First-principles data

Li2PaPd5 (I4/mmm) by r2SCAN meta-GGA → ρ × λ (worst axis) 37.5 ×10⁻¹⁶ Ω m²